DFT results

MgZnBiSbN4 (Pc, No. 7), -1% (001) biaxial strain by PET-OMat-S (machine-learned potential) => elastic strain energy 0.548 meV per atom, average in-plane normal stress (+ tensile, − compressive) -0.608 GPa
In4AlGa5As8Bi2 (C2, No. 5), [010]–[100] shear strain: +0.75% by optPBE-vdW => elastic strain energy 0.167 meV per atom, σ_shear 0.250 GPa
SiS (Cmc2_1, No. 36), uniaxial strain ε = +2.25% along [100] by LDA => elastic strain energy 5.220 meV per atom, uniaxial normal stress (compression negative) 3.551 GPa
Sn3Ge7Si2 (Cm), +2% biaxial strain in the (010) plane, other dimensions held by PET-OMat-S (machine-learned potential) => elastic strain energy 7.879 meV per atom, average in-plane normal stress (+ tensile, − compressive) 2.322 GPa
Sr4PdAu3 (Pmm2, No. 25), uniaxial strain ε = +1.5% along [001] by MACE-MPA-0 (machine-learned potential) => elastic strain energy 0.838 meV per atom, uniaxial normal stress (compression negative) 0.595 GPa
Nb5Ag (Cmmm, No. 65), uniaxial strain ε = -0.8% along [001] by SevenNet-l3i5 (machine-learned potential) => elastic strain energy 0.181 meV per atom, uniaxial normal stress (compression negative) -0.400 GPa
TiCo5 (Cm, No. 8), +1.5% (010) biaxial strain by EAM (force field) => elastic strain energy 2.799 meV per atom, average in-plane normal stress (+ tensile, − compressive) 2.618 GPa
MgCdGe (F-43m, No. 216), uniaxial strain ε = +1.5% along [111] by LDA => elastic strain energy 0.795 meV per atom, uniaxial normal stress (compression negative) 0.967 GPa